Computed values

| crystal | symmetry | theory | remark | B/G | longitudinal wave velocity [km/s] | transverse wave speed c_T [km/s] | mean sound velocity v_m [km/s] | Θ_D [K] | lower limit of lattice thermal conductivity [W m-1 K-1] |
|---|---|---|---|---|---|---|---|---|---|
| trigonal Hf3ZrAs2P2 | P3m1 | r²SCAN | metallic, and in good metals electrons carry most of the heat | 1.67 | 5.26 | 3.04 | 3.37 | 377 | 0.89 |